Relaxed structures from a DFT study of these cases:
- C on O's site with added H near the interface of amorphous HfO2 on amorphous InGaZnO4
- C on O's site near the interface of amorphous HfO2 on amorphous InGaZnO4

They can include metastable forms and reference structures, such as a clean host or a free molecule. Learned potentials proposed many of the starting structures, and made any amorphous part.

A periodic cell (CGa20HHf40In20O159Zn20, charge +1), relaxed in r2SCAN:
261
Lattice="11 0 0 0 11 0 0 0 26.3517" pbc="T T T"
O 7.878 1.05 0.061
O 6.052 8.403 0.102
In 1.724 9.324 0.233
O 4.393 5.706 0.424
O 5.197 0.087 0.476
Ga 0.873 4.335 0.727
O 3.44 8.272 0.662
In 9.54 2.151 0.886
O 10.394 5.606 0.9
Zn 5.228 2.029 0.977
O 0.214 7.969 1.129
O 7.64 9.774 1.535
Zn 6.992 7.496 1.57
O 7.197 5.426 1.674
In 4.86 9.556 1.816
In 1.897 1.044 1.902
In 9.705 9.543 1.865
O 0.752 10.297 1.869
O 0.767 2.843 2.002
O 1.857 5.361 1.999
Zn 7.251 0.584 2.063
O 3.669 2.161 2.208
Ga 9.007 5.513 2.244
In 3.646 6.606 2.172
O 8.786 7.452 2.326
O 6.607 2.416 2.351
Ga 0.666 6.771 2.478
O 9.239 0.893 2.675
O 9.246 3.672 2.656
Zn 6.183 4.213 2.846
O 5.373 7.735 2.775
O 3.226 10.442 2.828
Zn 2.969 3.789 2.904
O 2.008 7.818 3.147
O 5.87 10.844 3.445
O 4.534 4.908 3.481
Ga 1.658 9.612 3.586
Zn 4.251 0.935 3.702
O 10.483 5.935 3.66
Zn 8.144 2.435 3.785
In 0.122 3.847 3.812
O 10.319 9.293 3.94
O 1.256 0.592 4.111
O 7.704 5.951 4.531
In 9.132 7.598 4.53
In 10.211 0.381 4.588
O 2.027 3.988 4.607
In 5.824 7.107 4.715
Ga 6.841 10.342 4.893
O 6.834 3.232 5.027
O 3.727 6.831 5.021
O 7.278 8.607 5.043
O 10.293 2.594 5.232
O 8.191 0.625 5.263
O 3.786 1.693 5.41
O 2.09 9.416 5.466
In 3.671 4.801 5.574
Ga 7.314 4.771 5.894
Zn 5.485 2.156 6.012
In 2.041 0.625 6.098
Ga 3.036 8.011 6.191
O 5.68 5.55 6.327
O 6.024 0.05 6.432
O 9.929 7.518 6.494
O 10.969 10.729 6.501
Zn 0.426 8.781 6.736
O 4.754 8.464 6.88
Ga 10.726 3.009 6.975
Ga 7.795 0.989 7.082
O 0.135 4.737 7.406
O 8.396 4.855 7.39
O 1.833 7.398 7.427
Ga 4.867 10.161 7.537
O 3.337 4.475 7.611
Ga 9.821 6.059 7.562
O 1.084 1.888 7.699
O 6.524 2.29 7.664
Zn 5.554 6.886 7.743
O 3.14 10.747 7.73
O 9.247 2.141 7.778
Zn 1.776 5.569 8.101
O 8.431 10.639 8.181
In 10.453 0.362 8.433
O 7.239 7.168 8.647
O 0.654 9.517 8.832
In 7.873 3.446 8.944
In 7.743 9.041 9.196
O 5.596 10.558 9.223
Zn 5.539 1.54 9.272
Zn 2.129 2.1 9.313
Ga 4.202 4.489 9.308
O 10.35 6.619 9.306
Ga 2.395 9.988 9.268
O 4.577 6.367 9.351
O 4.02 2.644 9.647
O 3.62 8.771 9.925
Ga 10.998 8.271 10.042
O 6.166 4.418 10.053
O 2.426 5.314 10.137
O 7.155 1.888 10.271
O 2.459 0.356 10.436
O 10.322 0.919 10.383
O 9.373 8.964 10.531
O 9.114 3.921 10.565
In 6.41 6.503 10.566
Ga 3.141 7.044 10.572
Ga 9.716 5.648 10.762
Ga 5.007 9.635 10.764
O 6.548 8.661 10.949
O 1.57 2.619 11.097
O 1.441 7.86 11.112
In 8.527 0.727 11.294
O 8.27 6.417 11.586
H 6.112 0.422 11.703
Zn 0.856 0.623 11.661
Zn 6.739 3.356 11.724
Ga 1.749 4.318 11.72
In 3.704 1.838 11.866
O 0.058 5.171 11.92
O 4.543 6.932 11.973
O 3.553 4.014 12.242
In 9.831 3.281 12.535
In 8.705 8.428 12.501
O 0.244 9.93 12.542
C 5.44 0.516 12.571
O 4.717 10.123 12.578
O 7.928 2.214 12.813
O 8.205 10.467 12.851
Ga 4.478 5.369 12.966
Ga 1.038 8.337 12.998
O 10.703 1.546 13.146
O 6.204 4.631 13.154
O 2.497 0.921 13.375
O 10.416 7.45 13.378
Zn 5.577 8.416 13.382
O 2.039 6.708 13.505
O 1.138 3.877 13.651
Zn 7.765 5.872 13.765
O 7.243 7.704 13.75
Zn 10.1 10.737 13.862
O 9.351 4.671 14.004
Hf 0.251 5.709 14.176
Zn 3.244 10.328 14.256
Hf 7.126 1.003 14.46
Hf 1.288 2.053 14.526
O 1.862 8.912 14.699
O 4.314 5.619 14.801
O 5.469 2.324 15.06
O 4.607 8.472 15.067
Hf 2.993 7.181 15.317
O 8.708 10.941 15.267
Hf 5.705 4.275 15.412
O 0.464 0.298 15.493
O 8.164 2.451 15.653
O 7.322 5.339 15.738
O 5.923 10.895 15.72
O 2.706 2.598 15.898
O 10.824 2.768 15.851
O 1.644 5.692 15.854
O 10.183 6.019 15.921
O 3.216 10.793 16.145
Hf 9.143 4.254 16.191
Hf 9.73 1.149 16.485
Hf 4.435 1.318 16.553
Hf 5.751 9.082 16.732
Hf 1.2 9.8 16.739
O 7.437 8.122 16.906
O 2.323 7.932 17.124
O 10.734 8.286 17.126
O 5.349 4.273 17.32
Hf 0.55 6.441 17.451
Hf 1.734 3.381 17.553
O 10.868 4.339 17.623
O 4.959 7.409 17.693
O 10.373 10.648 17.776
O 5.789 1.486 18.044
O 8.277 4.643 17.963
Hf 6.726 6.127 18.07
Hf 8.977 8.794 18.13
O 9.257 2.03 18.259
O 3.425 2.315 18.302
O 2.119 10.298 18.394
O 5.06 9.913 18.504
O 7.909 10.458 18.547
O 2.088 5.178 18.569
O 0.972 2.044 18.754
Hf 3.472 8.531 18.993
Hf 5.199 3.245 19.155
O 8.073 7.199 19.155
Hf 9.804 3.81 19.29
O 10.551 6.123 19.303
Hf 9.629 0.479 19.612
O 5.796 5.338 19.635
Hf 6.275 0.273 19.75
Hf 2.514 0.871 19.716
O 1.611 7.792 19.681
O 9.931 8.942 19.957
O 6.813 2.517 20.165
O 4.524 1.286 20.386
Hf 1.354 5.791 20.389
O 8.599 4.801 20.524
O 0.453 0.195 20.625
O 4.243 7.61 20.596
O 2.974 9.944 20.604
O 9.64 2.248 20.744
O 0.389 4.065 20.744
O 4.146 3.851 20.785
O 8.089 0.188 20.916
Hf 9.225 6.705 20.884
Hf 0.735 9.145 21.039
O 2.238 2.014 21.415
O 5.963 9.933 21.431
Hf 4.663 5.744 21.556
Hf 7.537 3.541 21.733
O 0.127 7.034 21.745
O 7.879 7.836 21.84
Hf 0.337 2.259 21.87
O 2.541 5.961 21.98
O 6.498 5.213 22.247
Hf 4.157 9.238 22.235
Hf 4.111 2.351 22.319
Hf 7.882 9.786 22.38
O 2.051 8.704 22.586
O 10.058 9.549 22.563
O 4.012 0.23 22.837
O 6.153 2.432 22.878
O 8.936 5.636 22.857
O 5.065 7.394 23.057
O 4.136 4.3 23.201
O 8.716 2.887 23.253
O 0.582 0.824 23.449
Hf 1.519 6.979 23.449
O 0.397 3.404 23.526
Hf 7.241 6.723 23.541
O 8.504 0.112 24.011
O 7.242 8.762 24.105
O 3.255 2.126 24.299
Hf 9.682 4.424 24.341
Hf 10.389 10.418 24.368
O 3.949 9.268 24.498
O 6.113 0.307 24.566
Hf 7.304 1.995 24.572
O 0.085 6.024 24.594
O 2.939 6.351 24.703
Hf 4.118 0.243 24.861
O 5.884 5.845 24.859
O 0.607 8.63 24.885
Hf 1.192 2.067 24.996
Hf 3.991 4.346 25.164
O 8.48 6.354 25.264
Hf 4.575 7.424 25.292
O 8.23 3.606 25.604
O 5.563 3.068 25.719
Hf 7.27 10.021 25.78
O 10.794 0.799 25.926
O 10.736 3.343 25.933
Hf 10.152 7.27 25.868
O 9.296 9.247 25.905
O 2.253 3.69 26.011
O 2.383 0.386 26.119
Zn 6.853 4.846 26.218

A periodic cell (CGa20HHf40In20O159Zn20, charge +1), relaxed in r2SCAN:
261
Lattice="11 0 0 0 11 0 0 0 26.3517" pbc="T T T"
O 7.912 0.996 0.06
O 6.097 8.351 0.1
In 1.774 9.274 0.245
O 4.443 5.665 0.44
O 5.241 0.038 0.468
Ga 0.9 4.32 0.736
O 3.486 8.222 0.683
In 9.547 2.139 0.887
O 10.394 5.557 0.873
Zn 5.286 1.98 0.997
O 0.259 7.921 1.133
O 7.662 9.726 1.536
Zn 7.037 7.467 1.581
O 7.227 5.389 1.698
In 4.899 9.517 1.822
In 1.922 1.012 1.895
In 9.741 9.536 1.856
O 0.796 10.255 1.856
O 0.838 2.838 2.017
O 1.886 5.357 1.989
Zn 7.309 0.542 2.065
O 3.708 2.117 2.181
Ga 9.041 5.473 2.241
In 3.692 6.556 2.208
O 6.682 2.37 2.347
O 8.836 7.417 2.303
Ga 0.711 6.758 2.501
O 9.312 0.812 2.625
O 9.282 3.625 2.65
O 5.419 7.696 2.773
O 3.26 10.412 2.811
Zn 2.973 3.732 2.88
Zn 6.237 4.152 2.879
O 2.052 7.796 3.167
O 4.557 4.826 3.447
O 5.891 10.808 3.402
O 10.514 5.901 3.647
Ga 1.695 9.592 3.577
Zn 4.282 0.903 3.686
Zn 8.205 2.392 3.824
In 0.151 3.82 3.815
O 10.378 9.25 3.921
O 1.292 0.575 4.083
O 7.754 5.924 4.545
In 9.181 7.57 4.519
In 10.248 0.337 4.562
O 2.05 3.97 4.591
In 5.882 7.086 4.711
Ga 6.879 10.319 4.841
O 6.842 3.215 5.004
O 3.782 6.764 4.962
O 7.334 8.592 5.003
O 8.212 0.628 5.19
O 10.258 2.554 5.181
O 3.801 1.715 5.361
O 2.165 9.408 5.446
In 3.733 4.727 5.534
Ga 7.346 4.732 5.895
Zn 5.501 2.131 6.001
In 2.084 0.611 6.07
Ga 3.089 7.963 6.113
O 6.03 0.06 6.332
O 5.706 5.505 6.299
O 0.029 10.682 6.441
O 9.967 7.488 6.482
Zn 0.493 8.736 6.704
O 4.808 8.461 6.767
Ga 10.691 2.967 6.928
Ga 7.788 0.945 7.035
O 0.151 4.696 7.29
O 1.885 7.317 7.324
O 8.439 4.758 7.378
Ga 9.829 6.01 7.523
Ga 4.904 10.146 7.47
O 1.079 1.869 7.608
O 3.373 4.298 7.565
O 9.236 2.087 7.744
O 6.522 2.243 7.671
Zn 5.653 6.914 7.655
O 3.206 10.807 7.725
Zn 1.815 5.487 7.96
O 8.496 10.516 7.954
In 10.462 0.279 8.358
O 7.346 7.075 8.536
O 0.758 9.481 8.755
In 7.888 3.365 8.957
In 7.863 8.968 9.064
O 5.734 10.544 9.072
Zn 2.115 2.163 9.19
Ga 4.261 4.476 9.225
O 4.592 6.368 9.171
Zn 5.532 1.49 9.288
O 10.417 6.512 9.252
Ga 2.459 10.05 9.28
O 4.028 2.632 9.787
Ga 0.09 8.195 9.929
O 3.728 8.847 9.855
O 6.142 4.408 9.991
O 2.447 5.365 9.954
O 10.242 0.854 10.261
O 7.12 1.869 10.333
O 2.346 0.472 10.39
Ga 3.214 7.099 10.414
O 9.474 8.848 10.414
In 6.373 6.51 10.49
O 9.074 3.893 10.62
Ga 9.664 5.642 10.71
Ga 5.188 9.691 10.701
O 6.682 8.602 10.764
O 1.381 2.796 10.891
O 1.522 7.859 11.017
In 8.584 0.841 11.435
Ga 1.635 4.511 11.428
O 8.213 6.368 11.529
Zn 0.683 0.695 11.595
Zn 6.651 3.413 11.697
In 3.258 1.993 11.84
O 4.519 6.805 11.773
O 0.031 5.299 11.91
H 6.237 0.099 12.326
O 3.236 4.101 12.338
In 8.648 8.351 12.352
C 5.295 10.536 12.45
O 0.386 10.008 12.53
In 9.697 3.443 12.676
O 8.392 10.356 12.802
O 4.266 0.406 12.877
O 7.645 2.205 12.893
Ga 1.085 8.385 12.911
O 10.336 1.545 12.959
Ga 4.322 5.426 12.958
O 6.038 4.62 13.164
O 1.98 1.279 13.339
O 10.409 7.581 13.352
O 2.029 6.785 13.459
Zn 5.729 8.981 13.602
O 7.164 7.792 13.688
Zn 7.462 5.971 13.822
Zn 10.056 10.702 13.825
O 0.598 3.906 13.87
O 9.078 4.893 14.005
Hf 0.182 5.87 14.193
Zn 2.908 10.731 14.162
Hf 6.862 1.293 14.582
O 1.957 9.035 14.646
Hf 0.86 2.136 14.719
O 5.002 2.302 14.83
O 4.256 5.672 14.791
O 4.749 8.473 15.234
O 8.327 0.18 15.32
Hf 3.045 7.323 15.259
Hf 5.576 4.187 15.415
O 0.156 0.22 15.473
O 7.365 2.938 15.596
O 10.039 2.578 15.702
O 5.708 0.026 15.822
O 1.61 5.91 15.771
O 7.036 5.5 15.98
O 10.122 6.019 15.967
O 2.95 0.043 16.093
O 2.231 2.649 16.061
Hf 8.978 4.308 16.115
Hf 4.326 1.442 16.6
Hf 9.502 0.894 16.693
Hf 5.85 9.171 16.805
Hf 1.304 9.86 16.761
O 7.567 8.232 16.929
O 4.708 3.696 17.101
O 2.429 8.018 17.129
O 10.803 8.292 17.124
Hf 0.58 6.426 17.42
O 0.032 4.223 17.506
O 5.114 7.498 17.806
Hf 1.897 3.423 17.86
O 10.588 10.663 17.883
O 8.429 4.691 17.957
Hf 6.899 6.271 17.984
O 5.809 1.461 18.071
Hf 9.123 8.818 18.175
O 9.251 2.013 18.346
O 3.371 2.088 18.449
O 2.236 10.299 18.44
O 8.117 10.594 18.368
O 2.161 5.326 18.606
O 5.131 9.933 18.603
O 0.919 2.16 19.043
Hf 3.545 8.517 19.021
Hf 5.242 3.199 19.139
Hf 9.941 3.767 19.232
O 5.894 5.125 19.207
O 8.195 7.257 19.192
O 10.596 6.099 19.278
Hf 9.737 0.474 19.724
O 1.637 7.849 19.724
Hf 6.301 0.303 19.774
Hf 2.546 0.792 19.854
O 9.991 9.103 19.993
O 6.857 2.475 20.193
Hf 1.387 5.88 20.421
O 4.6 1.248 20.484
O 8.668 4.729 20.469
O 4.254 7.501 20.621
O 0.564 0.196 20.731
O 3.059 9.899 20.669
O 9.679 2.254 20.823
O 4.23 3.863 20.788
O 0.434 4.141 20.784
O 8.122 0.118 20.885
Hf 9.262 6.593 20.905
Hf 0.771 9.145 21.12
O 2.327 2.048 21.503
O 6.014 9.884 21.484
Hf 7.635 3.512 21.728
Hf 4.616 5.714 21.677
O 0.13 7.049 21.759
Hf 0.418 2.325 21.885
O 7.967 7.784 21.859
O 6.528 5.218 22.126
O 2.524 5.925 22.059
Hf 4.213 9.22 22.292
Hf 4.188 2.337 22.36
Hf 7.93 9.735 22.391
O 2.098 8.677 22.641
O 10.117 9.534 22.595
O 8.937 5.528 22.841
O 4.044 0.206 22.875
O 6.219 2.446 22.901
O 5.091 7.347 23.101
O 4.168 4.293 23.238
O 8.76 2.856 23.309
O 0.606 0.837 23.468
Hf 7.266 6.673 23.533
Hf 1.535 6.968 23.519
O 0.45 3.421 23.559
O 8.537 0.073 24.012
O 7.277 8.712 24.102
O 3.328 2.118 24.344
Hf 9.707 4.392 24.392
Hf 10.425 10.416 24.394
O 4.005 9.235 24.531
O 6.152 0.281 24.561
Hf 7.344 1.966 24.593
O 0.086 6.012 24.606
O 2.958 6.332 24.747
Hf 4.159 0.217 24.895
O 5.921 5.78 24.854
O 0.632 8.604 24.911
Hf 1.234 2.042 25.014
Hf 4.032 4.3 25.211
O 8.507 6.304 25.239
Hf 4.619 7.378 25.323
O 5.611 3.034 25.745
O 8.274 3.558 25.671
Hf 7.293 9.985 25.781
O 10.833 0.779 25.95
O 10.78 3.303 25.946
Hf 10.16 7.248 25.893
O 9.323 9.223 25.915
O 2.287 3.672 26.033
O 2.413 0.351 26.118
Zn 6.876 4.804 26.248

A periodic cell (CGa20HHf40In20O159Zn20, charge +2, net moment 1 μB), relaxed in r2SCAN:
261
Lattice="11 0 0 0 11 0 0 0 26.3517" pbc="T T T"
O 7.821 1.029 0.06
O 6.005 8.391 0.12
In 1.698 9.311 0.225
O 4.355 5.693 0.436
O 5.155 0.074 0.455
Ga 0.845 4.336 0.73
O 3.4 8.253 0.67
In 9.472 2.177 0.866
O 10.356 5.598 0.895
Zn 5.198 2.013 0.984
O 0.198 7.957 1.124
O 7.604 9.76 1.545
Zn 6.964 7.513 1.597
O 7.16 5.439 1.698
In 4.815 9.546 1.804
In 1.859 1.04 1.882
In 9.679 9.554 1.852
O 0.723 10.291 1.851
Zn 7.229 0.583 2.047
O 0.755 2.848 2
O 1.821 5.357 2.007
O 3.637 2.146 2.192
Ga 8.975 5.516 2.246
In 3.618 6.585 2.197
O 6.6 2.416 2.325
O 8.774 7.457 2.31
Ga 0.64 6.772 2.481
O 9.226 0.881 2.639
O 9.225 3.674 2.636
O 5.335 7.733 2.787
O 3.188 10.433 2.818
Zn 2.922 3.764 2.898
Zn 6.159 4.196 2.851
O 1.982 7.81 3.157
O 5.83 10.846 3.392
O 4.497 4.862 3.47
Ga 1.618 9.603 3.57
Zn 4.208 0.923 3.686
O 10.453 5.938 3.66
Zn 8.15 2.43 3.77
In 0.097 3.853 3.794
O 10.322 9.29 3.927
O 1.236 0.6 4.088
O 7.686 5.968 4.528
In 9.121 7.603 4.519
In 10.202 0.38 4.559
O 1.989 3.962 4.613
In 5.796 7.114 4.719
Ga 6.847 10.343 4.802
O 6.822 3.237 4.986
O 3.688 6.768 4.994
O 7.271 8.615 5.013
O 8.191 0.624 5.211
O 10.215 2.608 5.193
O 3.759 1.718 5.386
O 2.068 9.406 5.452
In 3.661 4.741 5.562
Zn 5.492 2.146 5.933
Ga 7.303 4.768 5.867
In 2.02 0.633 6.063
Ga 3.005 7.974 6.136
O 6.005 0.093 6.297
O 5.662 5.524 6.308
O 9.907 7.537 6.498
O 10.964 10.738 6.479
O 4.759 8.453 6.746
Zn 0.418 8.791 6.712
Ga 10.647 3.034 6.928
Ga 7.786 0.958 7.031
O 8.406 4.812 7.35
O 0.117 4.741 7.388
O 1.835 7.394 7.423
Ga 4.862 10.158 7.372
Ga 9.797 6.059 7.54
O 1.018 1.909 7.622
O 6.525 2.274 7.623
O 3.311 4.379 7.608
Zn 5.607 6.918 7.673
O 3.155 10.769 7.683
O 9.21 2.133 7.772
Zn 1.783 5.554 8.055
O 8.466 10.61 8.107
In 10.448 0.374 8.414
O 7.296 7.106 8.592
O 0.666 9.526 8.809
In 7.817 3.431 8.915
O 5.712 10.569 8.96
Zn 5.498 1.512 9.144
In 7.867 8.968 9.097
Zn 2.076 2.252 9.151
O 4.559 6.419 9.205
Ga 2.421 10.003 9.22
Ga 4.232 4.516 9.271
O 10.327 6.607 9.29
O 3.995 2.607 9.626
O 3.692 8.881 9.935
O 6.127 4.448 9.966
Ga 0.051 8.234 9.999
O 2.456 5.337 10.078
O 2.27 0.439 10.312
O 10.146 0.946 10.369
O 6.986 1.878 10.352
In 6.37 6.56 10.54
Ga 3.212 7.095 10.474
O 9.451 8.975 10.53
O 8.986 3.912 10.598
Ga 5.177 9.797 10.572
Ga 9.663 5.635 10.733
O 6.635 8.714 10.814
O 1.459 2.71 10.96
O 1.506 7.859 11.06
In 8.367 0.66 11.296
Zn 0.696 0.64 11.514
In 3.437 1.814 11.618
Ga 1.768 4.389 11.629
O 8.246 6.428 11.563
Zn 6.803 3.379 11.694
O 4.554 6.792 11.799
O 0.033 5.17 11.863
O 3.589 3.939 12.132
C 5.06 10.95 12.15
H 5.788 0.708 12.499
In 9.886 3.252 12.484
In 8.771 8.444 12.48
O 0.432 9.979 12.551
O 8.014 2.163 12.849
Ga 4.479 5.336 12.882
Ga 1.163 8.351 12.964
O 8.216 10.484 12.95
O 6.219 4.584 13.095
O 4.653 10.087 13.078
O 10.901 1.601 13.162
O 10.511 7.502 13.338
O 2.752 1.041 13.428
O 2.088 6.775 13.529
O 1.285 3.993 13.551
Zn 7.773 5.855 13.672
O 7.338 7.697 13.708
O 9.404 4.658 13.967
Zn 6.068 8.985 14.032
Zn 10.515 10.765 13.98
Hf 0.278 5.739 14.144
Hf 1.487 2.214 14.454
Zn 3.246 10.441 14.491
Hf 7.628 0.963 14.612
O 4.293 5.546 14.719
O 1.931 8.973 14.811
O 5.809 2.195 15.049
Hf 5.718 4.224 15.303
O 4.679 8.338 15.281
O 9.262 0.027 15.365
Hf 3.044 7.159 15.351
O 6.559 10.446 15.355
O 0.885 0.388 15.623
O 7.311 5.287 15.65
O 8.539 2.414 15.762
O 2.896 2.757 15.839
O 0.162 2.922 15.851
O 1.648 5.643 15.865
O 10.205 6.062 15.874
Hf 9.146 4.35 16.182
O 4.039 10.808 16.224
Hf 4.537 1.639 16.622
Hf 10.174 1.306 16.681
Hf 1.081 9.675 16.806
Hf 5.659 9.253 16.856
O 7.334 8.124 17.009
O 5.258 4 17.181
O 2.241 7.861 17.154
O 10.634 8.242 17.169
Hf 1.734 3.452 17.446
Hf 0.528 6.426 17.466
O 10.796 4.351 17.652
O 4.903 7.469 17.802
O 10.397 10.611 17.848
O 8.224 4.723 17.928
O 5.821 1.442 18.084
Hf 6.709 6.248 18.089
Hf 8.9 8.81 18.175
O 9.261 2.018 18.343
O 3.392 2.397 18.334
O 2.231 10.279 18.251
O 0.951 1.894 18.368
O 2.026 5.21 18.574
O 7.856 10.467 18.61
O 5.054 9.885 18.725
Hf 3.437 8.504 19.032
Hf 5.188 3.283 19.199
O 8.007 7.234 19.233
Hf 9.717 3.837 19.319
O 10.486 6.138 19.326
O 5.708 5.334 19.545
Hf 2.471 0.855 19.648
Hf 9.536 0.461 19.68
O 1.545 7.81 19.703
Hf 6.213 0.254 19.851
O 9.871 8.966 19.994
O 6.787 2.553 20.204
O 4.479 1.3 20.385
Hf 1.286 5.799 20.4
O 8.511 4.823 20.523
O 0.424 0.226 20.564
O 2.868 9.97 20.602
O 0.359 4.025 20.666
O 4.166 7.618 20.669
O 9.585 2.257 20.804
O 4.109 3.869 20.802
Hf 9.179 6.706 20.931
O 8.022 0.2 20.995
Hf 0.684 9.168 21.072
O 2.187 2.031 21.325
O 5.913 9.926 21.519
Hf 4.582 5.747 21.599
Hf 7.498 3.559 21.788
O 0.072 7.023 21.772
Hf 0.306 2.252 21.878
O 7.845 7.833 21.889
O 2.466 5.944 21.998
O 6.431 5.232 22.234
Hf 4.048 2.352 22.316
Hf 4.082 9.235 22.267
Hf 7.825 9.781 22.442
O 1.998 8.698 22.601
O 10.035 9.567 22.568
O 3.937 0.234 22.834
O 6.083 2.443 22.885
O 8.867 5.587 22.861
O 5.008 7.391 23.099
O 4.075 4.309 23.21
O 8.635 2.885 23.327
O 0.553 0.821 23.439
O 0.342 3.41 23.515
Hf 1.463 6.973 23.476
Hf 7.184 6.708 23.563
O 8.466 0.08 24.044
O 7.197 8.73 24.146
O 3.202 2.131 24.286
Hf 9.625 4.417 24.387
Hf 10.354 10.418 24.387
O 6.071 0.284 24.541
O 3.892 9.27 24.511
Hf 7.215 2 24.611
O 0.026 6.021 24.6
O 2.889 6.347 24.721
Hf 4.072 0.248 24.859
O 5.835 5.816 24.871
O 0.561 8.619 24.89
Hf 1.15 2.071 24.993
Hf 3.956 4.342 25.177
O 8.438 6.316 25.27
Hf 4.529 7.416 25.311
O 5.518 3.033 25.705
O 8.196 3.583 25.688
Hf 7.222 10.013 25.794
O 10.746 0.81 25.919
O 10.711 3.346 25.93
Hf 10.105 7.265 25.887
O 9.26 9.238 25.921
O 2.22 3.684 26.013
O 2.336 0.386 26.106
Zn 6.829 4.867 26.244
